First-principles data

O vacancy near the interfaces of Hf0.5Zr0.5O2 over SiO2 on Si(001), 0.8 Å into the amorphous SiO2 from interface 3, the second interface of SiO2 with Hf0.5Zr0.5O2, at a site bonded to 1 Hf + 1 Si + 1 Zr / HISS (remark: one site in one model; the defect moves or rebonds away from this site; not converged with the cell's size; the same calculation in HSE06 missed its lab check) / transition level above valence band of Si (+2/0) 0.04 eV